Simulation summary

With RPBE-D3(0) on r2SCAN+rVV10 geometries, we obtain for unsupported defect-free hexagonal BL SiO2 carrying a single nitrogen atom (at the transition state for passing through) a net spin moment of 3 μB.
With HSE06+rVV10 on r2SCAN+rVV10 geometries, we obtain for single lithium adatom on suspended monolayer MoTe2 (1H polytype) without defects (remark: the same calculation in r2SCAN+rVV10 missed its lab check) a binding energy (at its deepest site, against the free atom, positive if bound) of 1.60 eV and an energy relative to the free atom (at the transition state for passing through) of -0.26 eV.
Calculations on the band of the symmetric Ge-H stretch of GeH3 bonded to Ge (one mode per cell) at the reacting site after the step GeH4(g) → GeH3* + H* (at the two atoms of one dimer (bare Ge and bare Ge)) on otherwise H-covered Si(001)-2×1 (2.4 nm² cell) with DFT (PBEsol) (remark: not checked against measurements; the product may have lower forms; rough, from few k-points) yield an infrared intensity (per cell, summed over both in-plane directions) of 70 km/mol.
With r2SCAN+rVV10, we obtain for a Cl atom (in Cl3W; bonded to W) of the adsorbed product of the step WCl4* → WCl3* + Cl* (earlier: WCl5 dissociates at its bond to Cl) on bare (0001)-oriented ruthenium surface (coverage 0.99 per nm²) (remark: the product may have lower forms) a bond length Cl-W of 2.32 Å and a height above the adsorbate-free surface's top heavy atom of 3.8 Å.
Calculations on the reaction [CH3O3S]* + HfCl4 → Cl* + [CH3O3S]HfCl3* at a full inhibitor layer of methanesulfonic acid (bound by MeSO3H → CH3SO3* + ½ H2; 6.1 per nm²), less one molecule per cell, on bare W(110) (1.48 nm² cell, gas at 10 Pa) with transition-state theory on r2SCAN+rVV10 (remark: not checked against measurements; an unconfirmed saddle; with estimated vibrations) yield a log10 of the prefactor of the reaction from the adsorbed state in s⁻¹ (250 °C) of 13.1 and a log10 of the rate constant of the reaction from the adsorbed state in s⁻¹ (250 °C) of 6.4.
Calculations on the gas-phase dissociative ionization e⁻ + Cr(PF3) → Cr⁺ + PF3 + 2 e⁻ with PBE0-D3(BJ)//ωB97X-D3(BJ) (remark: not checked against measurements) yield a thermochemical threshold energy at 0 K of 7.18 eV.
Calculations on gaseous AuCl(PH3) (name: chloro(phosphine)gold) with ωB97M-V//ωB97X-D3(BJ) (remark: not checked against measurements; the ion may have a lower form) yield an adiabatic electron affinity of 0.23 eV and an anion vertical detachment energy of 1.31 eV.
Calculations on an O atom (bonded to 3 In and 1 Zn at 2.06 to 2.36 Å) in a-In–Ga–Zn–O with cation ratio In:Ga:Zn = 3:1:1 (defect-free, quenched sample 1) with r2SCAN meta-GGA (remark: such values missed their lab check; a learned potential made the glass) yield a quadrupole coupling C_Q of ¹⁷O of 2.07 MHz and a field-gradient asymmetry η of 0.83.
Calculations on an O vacancy in a stack of orthorhombic Hf0.5Zr0.5O2 between TiN(111) electrodes with 5.6 more O per nm² (4.1 Å from the electrode's outer plane at interface 1, in the orthorhombic Hf0.5Zr0.5O2, at a site bonded to 2 Hf + 2 Zr, 6.3×10¹³ per cm²) with HSE06 hybrid DFT (remark: one site in one model; includes a false magnetism of the electrode; far spins add noise; not checked against measurements) yield a formation energy at the electrode's Fermi level (against O2 molecules) of 5.99 eV, a scavenging energy to move this site's O into the electrode (negative if favourable) (between the electrode's inner atoms) of 7.08 eV, a scavenging energy to move this site's O into the electrode (negative if favourable) (in a vacancy of N that the electrode already has) of 1.54 eV and an energy to move this site's O to the nearer interface (negative if favourable) of 1.60 eV.
With transition-state theory on optB88-vdW//r2SCAN+rVV10, we obtain for the reaction [C4H9O3P]H* + HfCp(NMe2)3 → [C4H9O3P]Hf(C5H5)(NMe2)2* + HNMe2 (HfCp(NMe2)3 = (cyclopentadienyl)tris(dimethylamido)hafnium) at a full inhibitor layer of butylphosphonic acid (bound by BuPO3H2 + OH* → PC4H10O3* + H2O; 3.4 per nm²), less one molecule per cell, on amorphous SiO2 surface with an OH density of 4.1 nm⁻² (1.45 nm² cell, gas at 10 Pa) (remark: not checked against measurements; an upper limit; one patch of a glass that a learned potential made; the slab has a lower form; with estimated vibrations) a log10 of the reaction probability per collision (250 °C) of 0.0.
With r2SCAN+rVV10, we obtain for a free-standing (111) film of 5 cation layers cut from monoclinic (P21/c) HfO2 (1×2 cell, bare) (remark: not checked against measurements; the k-mesh can miss a band edge) an electron affinity (from the bulk band edge, mean of both faces) of 2.81 eV.
With r2SCAN+rVV10//rev-vdW-DF2, we obtain for *CHCC(C)CHCHC + *O → *CCHCHC(C)CC + *OH on Ir(211) (remark: the same calculation in rev-vdW-DF2 missed its lab check) an activation barrier from the separately adsorbed reactants of 1.60 eV.
With r2SCAN with HSE06 band edges + a polaron self-interaction correction, we obtain for Sc on Si's site in Si2ON2 (Cmc21) (remark: less sure for a partly filled d or f shell; the host's gap may be too narrow; this method missed its lab check) a transition level above valence band (0/-1) of 1.39 eV and a transition level below conduction band (0/-1) of 5.23 eV.
Calculations on gaseous SnCl4(OMe2) (name: tetrachloro(dimethyl ether)tin) with ωB97X-D3(BJ) yield a zero-point energy of 2.392 eV.
With r2SCAN with semicore states, we obtain for an In atom (bonded to 5 O at 2.04 to 2.28 Å) in amorphous In-Ga-Zn oxide (In:Ga:Zn = 1:2:1) (defect-free, quenched sample 3) (remark: such values missed their lab check, which had only other elements; a learned potential made the glass) a quadrupole coupling C_Q of ¹¹⁵In of 278 MHz.
With r2SCAN-D4//ωB97X-D3(BJ), we obtain for the gas-phase dissociative electron attachment e⁻ + EtNH2 → CH2NH2⁻ + CH3 (parent molecule: ethylamine) (remark: not checked against measurements) a thermochemical threshold energy at 0 K of 3.85 eV.
Calculations on the fragmentation Ta(CH3O)2(NH3)(a) → Ta(CH3O)(NH3)(a) + CH3O(a) on (10-11)-oriented ε-TaN with nitrogen termination with RPBE//rev-vdW-DF2 yield an activation barrier from the adsorbed reactant of 0.86 eV.
Calculations on a free-standing [001] NW (diameter 0.47 nm) of NiSi (nickel silicide) (Pnma) (8 atoms per repeat, as Ni4Si4, 300 K, current along the wire) with PBEsol on rescaled r2SCAN geometries (remark: not checked against measurements) yield a ballistic conductance of 2.06 G₀, a ballistic conductance per cross-sectional area of 0.941 ×10¹⁵ S/m², a ratio to the bulk's ballistic conductance per area of 1.84, a ratio to the bulk's conductivity (at the same constant relaxation time) of 1.16 and a share of the ballistic conductance in the majority spin channel of 50 %.
With PW6B95-D3(BJ)//ωB97X-D3(BJ), we obtain for the gas-phase oxidative addition MoBr4 + NH3 → MoH(NH2)Br4 (remark: the same calculation in ωB97M-V missed its lab check on activation energies) an activation enthalpy at 298 K (from separated reactants, singlet path) of 159.3 kJ/mol.
Calculations on V_O defect in the interface region of Al2O3 on Si(001) (1.4 Å into the amorphous Al2O3 from interface 1, the upper (001) face of Si against Al2O3, at a site bonded to 2 Al + 1 Si, Fermi level at the VBM of Si, against O2 molecules) with HSE06 hybrid DFT (remark: one site in one model; a lower structure may be missing; not checked against measurements) yield a formation energy (charge +2) of 4.81 eV.
With ωB97X-D3(BJ), we obtain for gaseous TiCl3(OSiMe3)⁻ (doublet, anion of: trichloro(trimethylsiloxo)titanium) a highest Hirshfeld spin population on one Cl atom of 0.04 and a Hirshfeld spin population on the trimethylsiloxo ligand of 0.01.
With r2SCAN meta-GGA, we obtain for a (211)-oriented surface of BaF2 (barium fluoride) (Fm-3m) (fluorite-type structure, 16.4 Å slab, relaxed in the 1×1 cell, cut between atomic planes 1.26 Å apart, with Ba and F outermost on both sides) (remark: may be a surface state) a depth of the highest filled level below the vacuum level of 7.46 eV.
Calculations on the Y_Si defect in zinc-blende GeSi (ordered model, charge +1, Y relaxed off the site) with r2SCAN meta-GGA (remark: rough, as its electronic state depends on the k-points) yield a distance from Y to Ge (the nearest Ge among the neighbors of Y and of its starting site) of 2.69 Å, a distance from Y to Ge (the 2nd nearest Ge among the neighbors of Y and of its starting site) of 2.72 Å and a distance from Y to Ge (the 3rd to 4th nearest Ge among the neighbors of Y and of its starting site) of 2.85 Å.
With B3LYP-D4/C-PCM, we obtain for the intermediate species in Al–N bond rupture via HCl attack on Al(OH)2(H2O)-NHAl(OH)2(H2O) (a molecular model of AlN) in aqueous medium (3 further explicit waters, etchant at 1 mol/L, its parts already together, a path on which the metal first binds the new group; at this point: with the bond whole and a new group other than water on the metal) a Al-N distance (bond to the leaving group) of 1.922 Å, a Al-Cl distance (new bond) of 2.215 Å and an angle between the new bond and the bond to the leaving group of 114 degrees.
Calculations on gaseous AlEt3 (name: triethylaluminium) with r2SCAN-D4//ωB97X-D3(BJ) (remark: this method's mean absolute error is over its lab check's limit) yield a vertical ionization energy of 8.45 eV.
Calculations on O_i in a-In-Ga-Zn-O (In:Ga:Zn = 1:3:2) (at a site where it rests at charge 0 as a peroxide ion, with O bonded to Ga at 1.96 Å, Zn at 2.13 Å, and O bonded to Ga at 1.94 Å, Ga at 2.19 Å) with HISS (remark: a learned potential made the glass; not checked against measurements, and a related check on crystals missed; a single hole may be bound too weakly; one site in one model) yield an effective correlation energy U of -1.49 eV.
With PBEsol + Boltzmann transport with a constant mean free path, we obtain for TlCu6S4 (thallium copper sulfide) (I4/mmm) (r2SCAN structure) (remark: the same calculation in r2SCAN missed its lab check; so anisotropic that a polycrystal's value can lie far from the mean) an ordinary weak-field Hall coefficient at 295 K (negative if electron-like) (field along a) of 5.70 ×10⁻¹⁰ m³/C, an ordinary weak-field Hall coefficient at 295 K (negative if electron-like) (field along c) of 10.1 ×10⁻¹⁰ m³/C and an ordinary weak-field Hall coefficient at 295 K (negative if electron-like) (averaged over directions) of 7.17 ×10⁻¹⁰ m³/C.
Calculations on a (310)-oriented surface of CoSi (cobalt silicide) (P213) (outer planes as cut: Co/Si/Co/Co at depths of 0.0/0.3/0.4/0.5 Å) with r2SCAN+rVV10//rev-vdW-DF2 (remark: not checked against measurements) yield a work function of 4.4 eV. Experimentally, CoSi (P213) has a work function of 4.87 eV (polycrystal).
With rev-vdW-DF2 on r2SCAN+rVV10 geometries, we obtain for one NO molecule in OSG (SiCOH) with a Si-CH2-Si to Si-O-Si ratio of 1:3 (Si32C16O48H32 cell) (at one cell's lowest site, centred 3.08 Å from the nearest atom of the undisturbed glass, closest contact N to O 2.88 Å) (remark: not checked against measurements; the glass is a bond-switching model; the search can miss sites where the gas takes an electron or reacts) a solution energy (from the free gas, negative if bound) of -0.27 eV.
With HSE06 hybrid DFT, we obtain for the H_i defect in zinc-blende AlAs (F-43m) (in the lowest form on its migration path) (remark: not checked against measurements) a relaxation volume (charge -1, Fermi level at the valence band top) of 0.2 Å³ and a relaxation volume (charge -1, Fermi level at the conduction band bottom) of 3.5 Å³.
With PBE0-D3(BJ), we obtain for the gas-phase reaction Mo2O4I4 → 2 MoO2I2 (remark: not checked against measurements) a dissociation enthalpy at 298 K of 29.9 kJ/mol and a reaction entropy at 298 K and 1 bar of 180 J/(mol K).
Calculations on an O atom (bonded to 1 In, 2 Ga and 1 Zn; 3.34 Å from the defect) at interstitial H (charge +1; as a hydroxyl; nearest metals Ga at 2.3 Å, Zn at 2.6 Å, Zn at 2.7 Å, Ga at 2.9 Å and In at 3.1 Å) in low-density amorphous structure of InGaZnO4 at 5.53 grams per cubic centimetre with r2SCAN meta-GGA (remark: not checked against measurements; a learned potential made the glass; without the cell's charged background, about 0.2 eV higher per unit of positive charge; with the core hole its sign may differ) yield an initial-state O 1s binding-energy shift (relative to its element's mean in the defect-free film) of 0.23 eV and an initial-state O 1s binding-energy shift (relative to the same atom without the defect) of 0.04 eV.